Computed values

Task: estimate the RPA result for anti-CdCl2-type Y2C (at the r2SCAN+rVV10 geometry).
Answer: cohesive energy 5.66 eV per atom

Task: estimate the AFQMC result for rutile SnO2 [P4_2/mnm] (based on the r2SCAN crystal structure).
Answer: cohesive energy 4.89 eV per atom
As measured, it has a cohesive energy of 1381.1 kJ/mol (enthalpy of atomisation at 298.15 K).

Task: estimate the DFT (r2SCAN) result for Tl2Hg3Te4 [C2/c].
Answer: cohesive energy 1.88 eV per atom

Task: estimate the DFT (r2SCAN) result for Tl2Hg3Se4 [C2/c].
Answer: cohesive energy 2.08 eV per atom

Task: estimate the r2SCAN+rVV10 result for delta-NaAsSe2.
Answer: cohesive energy 3.04 eV per atom

Q: What does DFT (r2SCAN) give for rock-salt SrO [Fm-3m]?
A: The cohesive energy is 5.29 eV per atom.
Experiment gives it a cohesive energy of 240 kcal/mol, or 5.2 eV per atom.

Task: estimate the DFT (r2SCAN) result for siderite (FeCO3).
Answer: cohesive energy 5.60 eV per atom

Q: What does r2SCAN+rVV10 give for tetragonal TlInTe2 [I4/mcm]?
A: The cohesive energy is 2.98 eV per atom.

Task: estimate the DFT (r2SCAN) result for eta-TiNi3 [P6_3/mmc].
Answer: cohesive energy 5.13 eV per atom

Q: What does RPA give for MnP-type NiSi (based on the r2SCAN crystal structure)?
A: The cohesive energy is 4.75 eV per atom.

Task: estimate the DFT (r2SCAN) result for LiSrBO3 [P2_1/c].
Answer: cohesive energy 5.85 eV per atom

Q: What does DFT (r2SCAN) give for CdI2-type MnI2?
A: The cohesive energy is 2.74 eV per atom.
In the lab, it shows a cohesive energy of 175 kcal/mol, or 2.53 eV per atom (CdI2 type).

Q: What does DFT (r2SCAN) give for InBr3 [C2/m]?
A: The cohesive energy is 2.61 eV per atom.
Measurements on InBr3 (C2/m) find a cohesive energy of 2.59 eV per atom (heats of formation).

Q: What does r2SCAN+rVV10 give for columbite CoNb2O6?
A: The cohesive energy is 6.55 eV per atom.

Task: estimate the r2SCAN+rVV10 result for Heusler Ni2TiGa [Fm-3m].
Answer: cohesive energy 5.01 eV per atom

Q: What does DFT (r2SCAN) give for KSbSe2 [P-1]?
A: The cohesive energy is 2.93 eV per atom.

Q: What does r2SCAN+rVV10 give for SnGeS3 [P2_1/c]?
A: The cohesive energy is 3.80 eV per atom.

Q: What does DFT (r2SCAN) give for Ba3NiTa2O9 [P-3m1]?
A: The cohesive energy is 6.54 eV per atom.

Task: estimate the AFQMC result for AlCl3 [C2/m] (at the r2SCAN+rVV10 geometry).
Answer: cohesive energy 3.76 eV per atom
Measurements on AlCl3 (C2/m) find a cohesive energy of 1395.6 kJ/mol (298 K, enthalpy of atomisation at 298.15 K).

Q: What does r2SCAN+rVV10 give for ScNi [Pm-3m]?
A: The cohesive energy is 5.02 eV per atom.

Q: What does r2SCAN+rVV10 give for LaTe3 [Cmcm]?
A: The cohesive energy is 4.19 eV per atom.

Task: estimate the DFT (r2SCAN) result for magnetoplumbite (PbFe12O19).
Answer: cohesive energy 5.17 eV per atom

Task: estimate the DFT (r2SCAN) result for Heusler Pd2MnSn.
Answer: cohesive energy 4.20 eV per atom

Q: What does DFT (r2SCAN) give for bcc Ba?
A: The cohesive energy is 2.03 eV per atom.
When Ba (Im-3m) is measured, the cohesive energy is 42.5 kcal/mol (heat of atomisation).